First-principles data

* H/Si(100)-(2×1) (two H per dimer, one on each atom), one impact of a neutral 25 eV H atom, incident at 0° to the surface normal, trajectory 1.92 Å and 0.14 Å from two Si atoms at 1.2 Å and 2.5 Å below the top respectively, 0 K slab, depth zero at the host's highest atom and increasing inward: r²SCAN molecular dynamics (remark: the pseudopotentials make the closest collision's repulsion too low; one trajectory, not a mean) total kinetic energy of the slab atoms after 5.6 fs 0.01 eV, total kinetic energy of the slab atoms after 6.4 fs 0.62 eV, total kinetic energy of the slab atoms after 9.3 fs 3.14 eV, total kinetic energy of the slab atoms after 12.2 fs 2.87 eV, total kinetic energy of the slab atoms after 15.2 fs 3.72 eV, total kinetic energy of the slab atoms after 18.3 fs 2.76 eV
* clean TiN(100), one impact of a neutral 25 eV Kr atom, along the normal, targeting a point 0.1 Å from the highest Ti, on a line 0.10 Å from Ti 0.2 Å under the top and 0.10 Å from N 2.2 Å under the top, slab at 0 K, depths under the host's highest atom (negative = above): r²SCAN molecular dynamics (remark: one trajectory, not a mean) total kinetic energy of the slab atoms after 1.3 fs 0.00 eV, total kinetic energy of the slab atoms after 9.8 fs 0.00 eV, total kinetic energy of the slab atoms after 18.4 fs 0.00 eV, total kinetic energy of the slab atoms after 27 fs 0.01 eV, total kinetic energy of the slab atoms after 36.1 fs 0.79 eV, total kinetic energy of the slab atoms after 40.5 fs 4.38 eV
* clean (-111) surface of monoclinic HfO2, one impact of a neutral 25 eV O atom, target at 0 K, bombarded at normal incidence, line of incidence 0.80 Å from O (1.2 Å below the surface) and 1.59 Å from Hf (1.2 Å below), depth zero at the highest host atom, negative on the vacuum side: r²SCAN molecular dynamics (remark: one trajectory, not a mean) total kinetic energy of the slab atoms after 19.4 fs 2.51 eV, total kinetic energy of the slab atoms after 23.8 fs 8.64 eV, total kinetic energy of the slab atoms after 40.4 fs 9.77 eV, total kinetic energy of the slab atoms after 70.1 fs 7.61 eV, total kinetic energy of the slab atoms after 105.3 fs 10.19 eV, total kinetic energy of the slab atoms after 218.6 fs 11.48 eV